Computed values

a-InGaZnO (In:Ga:Zn = 1:2:1), O atom (neighbours Ga at 1.89 Å (which has 3 O), Ga at 1.90 Å (5 O), Ga at 2.09 Å (5 O), Zn at 2.23 Å (5 O); 3.09 Å from the defect) at an O vacancy (charge +1; the missing O was bonded to 2 Ga and 1 Zn; nearest metals Ga at 1.7 Å, Zn at 2.0 Å, Ga at 2.6 Å, Zn at 3.4 Å and Ga at 3.5 Å)
functional: r²SCAN
remark: not checked against measurements; a learned potential made the glass; this form is never the stable one in HSE06
¹⁷O isotropic hyperfine coupling constant: -63.8 MHz
principal ¹⁷O HFCC (smallest in magnitude): -54.3 MHz
principal ¹⁷O hyperfine coupling constant of intermediate magnitude: -54.7 MHz
¹⁷O HFC tensor principal value of greatest magnitude: -82.5 MHz